Calculated properties

Compound & Symmetry & Case & Functional & Remark & Result \\
\hline
hydrolytic Si–N bond cleavage in the silicon nitride model cluster Si(NHSiH3)2(OH)–NHSiH3 by water with CH₃COOH assistance in the aqueous phase & - & 3 further explicit waters, etchant at 1 mol/L, associative path & r2SCAN-D4/SMD//B3LYP-D4 & this method missed its lab check; in ωB97M-V/SMD it lies below a neighboring minimum, so is no barrier from that side & free energy of the second transition state (Si–N bond breaking) relative to the isolated reactants at 25 °C 23.4 kJ mol⁻¹ \\
substrate-free HfO2 film 6 cation layers thick, cut parallel to the (010) plane of the non-polar Pbcn crystal & - & indexed on a 4.9 × 5.7 × 5.2 Å cell, with 2 H2O taken up on each face per 25 Å² cell & r2SCAN+rVV10 & not checked against measurements; it may have no barrier to the lower form; sensitive to the arrangement of H; only metastable & mean d(cation–OH) for OH bonded to 2 cations on the face with lower E_vac 2.13 Å; average Bader charge of OH bonded to 2 cations on the surface with the lower vacuum level -0.70 e; average cation–H2O bond length for H2O coordinated to 1 cation on the lower-vacuum-level face 2.26 Å; atoms-in-molecules (AIM) charge averaged over H2O species bonded to 1 cation on the face with the lower-lying vacuum level 0.00 e \\
interstitial O near the interface of amorphous HfO2 on amorphous InGaZnO4 & - & 1.6 Å into the amorphous InGaZnO4 from interface 1, bonded to 1 In + 1 O + 1 Zn at charge 0, bonded to 1 Hf + 1 In + 1 Zn at charge -2 & TASK & one site in one model; includes a wider rearrangement of the stack; not converged with the cell's size; the same calculation in HSE06 missed its lab check & E_t − E_v (0/-2), a-InGaZnO4 1.18 eV \\
Ga-Zn-O in the amorphous phase (Ga:Zn at. ratio 1:2) & - & Zn atom (bonded to 4 O; 2.86 Å from the defect) at an O vacancy (charge +2; the missing O was bonded to 1 Ga and 3 Zn; nearest metals Zn at 2.1 Å, Ga at 2.3 Å, Zn at 2.5 Å, Zn at 2.7 Å and Zn at 2.9 Å) & HSE06 on r2SCAN geometries & such values missed their lab check; a learned potential made the glass; includes a lasting rearrangement of the glass & ⁶⁷Zn C_Q -20.8 MHz \\
OH-terminated anatase TiO2(001) (4.7 terminal OH nm⁻²) & - & surface O atom (bonded to H and Ti, and to Zr of the adsorbate; 0.3 Å above the adsorbate-free surface's top heavy atom) beside the adsorbed product of the step O-H* + ZrCl4 → O-ZrCl3* + HCl, coverage 0.78 per nm² & PBEsol ΔSCF on r2SCAN+rVV10 geometries & its lab check passed, but had no case like this; the real surface's full reconstruction is left out; the product may have lower forms & O 1s core-level binding energy (CLBE, from the surface's pre-adsorption vacuum level, aligned to one measured peak) 537.49 eV; O 1s BE shift from the substrate signal 1.80 eV \\
H(ads) on Al3Ti(110) (Al termination, Cl precoverage 11.4 nm⁻²) & - & 1.4 nm² cell & optB88-vdW//rev-vdW-DF2 & the same calculation in rev-vdW-DF2 missed its lab check on clean surfaces; the surface itself rearranges; the layer rearranges into a lower form than its reference; an adsorbed state may be short-lived; the layer has a lower arrangement that the search missed; may include a further rebuilding of the surface & H2(g)-referenced formation energy -0.30 eV; E_ads − E_ads(clean surface), positive if weaker -0.16 eV \\
molybdenite (molybdenum(IV) sulfide) & P6_3/mmc & N_S-W_Mo associate, 2H polytype, at the measured lattice, charge -1, atom: W with 1 N at 2.01 Å and 5 S at 2.41 to 2.42 Å, part of the defect & HSE06 ΔSCF on r2SCAN geometries & such values missed their lab check, which had only other elements & W 4f XPS chemical shift vs. W on the Mo site (q = 0) -0.40 eV \\
cubic W (wolfram) & Im-3m & dissolved Cd & RPBE on r2SCAN geometries & the same calculation in r2SCAN missed its lab check on differences between solutes & activation energy for vacancy-mediated diffusion at equilibrium, referenced to the most stable site 4.45 eV \\
orthorhombic Si2CN4 (silicon carbodiimide nitride) & Aea2 & point defect Zr_Si, with chemical potentials relative to the elements of -4.49 eV for Zr and -2.98 eV for Si & r2SCAN with HSE06 band edges & the host itself is unstable; the chemical potentials are unsure; not converged with the cell's size; not checked against measurements & energy of formation for net charge 0 with the electron chemical potential at the VBM 1.53 eV; energy of formation for net charge -1 with the electron chemical potential at the VBM 6.14 eV; energy of formation for net charge -2 with the electron chemical potential at the VBM 10.74 eV; defect formation enthalpy with the Fermi energy at midgap 1.53 eV \\
tetragonal Mo5Si3 (pentamolybdenum trisilicide) & I4/mcm & W5Si3-type structure, in shear on (110) along [001], other stresses relaxed & r²SCAN & - & relative volume change at 21% shear strain 1.9 %; relative volume change at 24.5% shear strain 2.6 %; relative volume change at 26.3% shear strain 3.0 %; relative volume change at 28% shear strain 3.4 %; relative volume change at 28.9% shear strain 3.6 % \\
perovskite BaTiO3 with 2 K for Ba and 2 Nb for Ti in 8 formula units & - & one quasi-random cell, stress-free, space group Cm, pseudocubic axes a ≤ b ≤ c & DFT-LDA & not checked against measurements & a-axis length 3.947 Å; b lattice parameter 3.947 Å; cell parameter along the c axis 3.981 Å; cell volume per formula unit 62.01 Å^3; average bond angle at anions shared by neighboring octahedra 174.0 °; largest absolute difference between a cell angle and 90° 0.1 ° \\
amorphous Ga2O3 & - & interstitial H (charge +1) & r²SCAN & not checked against measurements; a learned potential made the glass; with the core hole its sign may differ; some sites include a lasting rearrangement of the glass & 1σ scatter of initial-state O 1s core-level binding-energy shifts over 31 sites, each averaged over the O (excluding hydroxyl O) within 4 Å of the defect, with respect to the same atoms in the defect-free structure 0.07 eV \\
amorphous HfO2 on monolayer MoS2 & - & S atom (bonded to 3 Mo at 2.39 to 2.40 Å; 2.9 Å from the defect's centre; 1.5 Å into the monolayer MoS2 from the interface) at an O vacancy (charge +2; 1.1 Å into the amorphous HfO2 from the interface) in a stack & PBEsol ΔSCF on HSE06+D3(BJ) geometries & atoms' shifts narrowly missed their lab check; one small model of the interface; the defect has rebonded away from its first site & E_B(S 2p, with defect) − E_B(S 2p, same atom without defect) 0.27 eV; S 2p chemical shift due to initial-state effects, relative to the same atom in the defect-free system 0.27 eV; final-state contribution to the S 2p core-level shift relative to the same atom without the defect 0.00 eV \\
thermal ALD of RhAl on Al/Rh-terminated RhAl(110) from Rh(Me-amd)(CO)2, then AlCl3, then H2 & - & doses: 10 Pa for 2 s then 100 Pa for 10 s then 100 Pa for 10 s, with 5 s purges, Me-amd: N,N'-dimethylacetamidinate & a mean-field microkinetic model on rev-vdW-DF2 (worse than guessing on published processes) & this model missed its lab check; growth from the precursor alone may be false; the precursor already loosens a ligand as it lands; the model has no sink for the precursor's carbon, so any that stays limits growth; by-products leave only because the model's crowding weakens their binding; unlimited, CVD-like growth from an endless supply of gas, off the film's composition, with solid AlN favoured & net per-cycle Al growth at 200 °C 0.73 atoms/nm²; net per-cycle Rh growth at 200 °C 580 atoms/nm² \\
wurtzite-type Al0.75Sc0.25N containing 2.08 at.% substitutional phosphorus on an anion basis & - & stress-free, one quasi-random Al36Sc12PN47 cell, uniform polarization reversal through the layered hexagonal structure & r2SCAN+rVV10 & not checked against measurements & polarization reversal barrier 153.5 meV per formula unit; E_reversed − E_initial (dopants fixed in place) 14.2 meV per formula unit; P_sp (half the switching charge along c) 113.3 μC/cm2 \\
bare MgO(100) & - & Si atom (in Cl3Si; bonded to 3 Cl, and to Mg of the surface) of the adsorbed product of the step Si2Cl6 → SiCl3* + SiCl3* (SiCl3 = trichlorosilyl), coverage 0.71 per nm² & PBEsol ΔSCF on r2SCAN+rVV10 geometries & not checked against measurements; the product may have lower forms & ΔBE(Si 2p3/2) vs. Si bonded to 3 Cl and Si in Si2Cl6(g) -3.34 eV \\